Computed values

compound; symmetry; method; result
(112)-oriented ZrCuSiAs surface; P4/nmm, no. 129; RPBE; "RPBE adsorption energy of H -0.38 eV; RPBE adsorption energy of N -0.77 eV; DFT-RPBE ΔΔE_ads(H − N) 0.40 eV"
(52-70)-oriented rhombohedral PdAl surface; -; RPBE; "RPBE adsorption energy of H -0.10 eV; CO adsorption energy using the revised PBE functional of Hammer, Hansen and Nørskov -0.62 eV; ΔE_H* − ΔE_CO* from RPBE 0.52 eV"
(010)-oriented ThPd2 surface; Cmcm, no. 63; RPBE; "RPBE adsorption energy of H -0.23 eV; CO adsorption energy using the revised PBE functional of Hammer, Hansen and Nørskov -0.97 eV; ΔE_H* − ΔE_CO* from RPBE 0.74 eV"
(0001)-oriented LiIrSe2 surface; P-3m1, no. 164; RPBE; RPBE adsorption energy of H 1.00 eV